First-principles data

α-cristobalite SiO2(101) with 4.9 single silanols per nm², band of the bend of OH bonded to Si (mixed with the motion of the slab's own bonds; Si-O stretch of OH bonded to Si; 8 modes per cell), 1.6 nm² cell
functional: r²SCAN+rVV10
remark: not checked against measurements
IR intensity per cell with the field normal to the surface: 760 km/mol

bare Si(100), with buckled dimers (p(2×2)), band of the N-C stretch of CH3 bonded to N (mixed with the rock of CH3 bonded to N; N-C stretch of CH2 bonded to C and N; the higher in wavenumber of 2 such; one mode per cell) at the reacting site after the step Hf(NEtMe)4 → Hf(NEtMe)3* + NEtMe*, 1.2 nm² cell
functional: PBEsol
remark: not checked against measurements; the product may have lower forms; rough, from few k-points
IR intensity per cell summed over both in-plane directions: 40 km/mol